compound & case & functional & remark & Ge 3d5/2 binding energy (referenced to the vacuum level of the adsorbate-free surface, calibrated to one measured line) [eV] & germanium 3d5/2 core-electron binding energy shift (ΔCEBE) from the same level in the substrate [eV] & initial-state Ge 3d5/2 chemical shift referenced to the substrate signal [eV] & core-hole screening contribution to the Ge 3d5/2 BE shift relative to the substrate signal [eV] \\
\hline
bare Ge(100) in the p(2×2) buckled-dimer reconstruction & surface Ge atom (bonded to 3 Ge, and to C of the adsorbate; 0.4 Å below the adsorbate-free surface's top heavy atom; one of 2 alike) beside the adsorbed product of the step InMe2* → InMe* + Me* (earlier: InMe3 dissociates at its bond to Me), coverage 0.78 × 10¹⁴ cm⁻² & r2SCAN ΔSCF on r2SCAN+rVV10 geometries & its lab check passed, but had no case like this; a 3p hole stands in for the 3d one; the product may have lower forms & 33.79 & -0.01 & -0.17 & 0.16 \\